## a 5-layer stack of MoS2 in AbA CaC AcA CbC BcB stacking, sites lettered from the bottom, anions in capitals
optB86b-vdW results
remark: not checked against measurements
mean electrostatic potential at layer 2's atoms minus layer 1's (from the bottom): 65.0 mV
mean electrostatic potential at layer 3's atoms minus layer 2's (from the bottom): 0.1 mV
mean electrostatic potential at layer 4's atoms minus layer 3's (from the bottom): -57.9 mV
mean electrostatic potential at layer 5's atoms minus layer 4's (from the bottom): -9.1 mV

## interstitial O2 in amorphous Ga-Zn-O (Ga:Zn = 1:2), at the edge of a void, where it stays an S = 1 O2 molecule at net charge 0, neither O attached to a metal atom
DD-PBE0 results
remark: a learned potential made the glass; not checked against measurements, and a related check on crystals missed; one site in one model; includes a lasting rearrangement of the glass
effective correlation energy U: 0.25 eV

## β-Si3N4(0001) with mixed NH2 (6.0 per nm²) and NH (6.0 per nm²) termination, reaction N-MoCl4* + NH3 + NH3 → N-MoCl3(NH2)* + NH3·HCl (co-reactant's ligand exchange; following N-H* + MoCl5 → N-MoCl4* + HCl; the grafted Mo is bonded to one N of the surface; one surface proton has also moved), 1.50 nm² simulation cell
transition-state theory on rev-vdW-DF2//r2SCAN+rVV10 results
remark: r2SCAN+rVV10 missed its lab check on barriers; the products lie above the transition state; the saddle may be that of another motion
log10 of the rate constant of crossing the barrier in s⁻¹ (from the adsorbed state, 100 °C): -1.0
log10 of the rate constant of crossing the barrier in s⁻¹ (from the adsorbed state, 200 °C): 1.7
log10 of the rate constant of crossing the barrier in s⁻¹ (from the adsorbed state, 300 °C): 3.4
log10 of the rate constant of crossing the barrier in s⁻¹ (from the adsorbed state, 400 °C): 4.6

## the gas-phase dissociative electron attachment e⁻ + VO(OMe)3 → VO(OMe)2 + OCH3⁻
r2SCAN-D4//ωB97X-D3(BJ) results
remark: not checked against measurements
thermochemical threshold energy at 0 K: 2.42 eV